Crystal	System	Method	Remark	Result
O-vacancy defect in an a-In-Ga-O film composition of In:Ga = 2:1 (atomic)	180-atom sample no. 4	HISS + transition-state theory with r2SCAN prefactors	a learned potential made the glass; not checked against measurements; the highest saddle's energy is only estimated	common logarithm of the defect's diffusion coefficient in cm² s⁻¹, charge state +2, 100 °C -24.5; common logarithm of the defect's diffusion coefficient in cm² s⁻¹, charge state +2, 200 °C -19.5; common logarithm of the defect's diffusion coefficient in cm² s⁻¹, charge state +2, 300 °C -16.2; common logarithm of the defect's diffusion coefficient in cm² s⁻¹, charge state +2, 400 °C -13.9
interstitial H in amorphous In-Ga-Zn oxide (In:Ga:Zn = 3:1:2)	168-atom sample no. 5	HISS + transition-state theory with r2SCAN prefactors	a learned potential made the glass; the activation energy is too high, to judge by measurements	common logarithm of the defect's diffusion coefficient in cm² s⁻¹, charge state +1, 100 °C -17.5; common logarithm of the defect's diffusion coefficient in cm² s⁻¹, charge state +1, 200 °C -14.1; common logarithm of the defect's diffusion coefficient in cm² s⁻¹, charge state +1, 300 °C -11.9; common logarithm of the defect's diffusion coefficient in cm² s⁻¹, charge state +1, 400 °C -10.3
interstitial H in amorphous Ga-Zn-O with an Ga/Zn atomic ratio of 5/1	174-atom sample no. 4	r2SCAN + transition-state theory	a learned potential made the glass; the activation energy is too high, to judge by measurements	log₁₀(D / cm² s⁻¹) at 100 °C for E_F = E_CBM, including trapping at q = -1 -21.5; log₁₀(D / cm² s⁻¹) at 200 °C for E_F = E_CBM, including trapping at q = -1 -17.1; log₁₀(D / cm² s⁻¹) at 300 °C for E_F = E_CBM, including trapping at q = -1 -14.2; log₁₀(D / cm² s⁻¹) at 400 °C for E_F = E_CBM, including trapping at q = -1 -12.2
interstitial hydrogen in amorphous InGaZnO4 quenched at 270 K/ps	168-atom sample no. 3	HISS + transition-state theory with r2SCAN prefactors	a learned potential made the glass; the activation energy is too high, to judge by measurements	common logarithm of the defect's diffusion coefficient in cm² s⁻¹, charge state +1, 100 °C -23.6; common logarithm of the defect's diffusion coefficient in cm² s⁻¹, charge state +1, 200 °C -18.9; common logarithm of the defect's diffusion coefficient in cm² s⁻¹, charge state +1, 300 °C -15.8; common logarithm of the defect's diffusion coefficient in cm² s⁻¹, charge state +1, 400 °C -13.6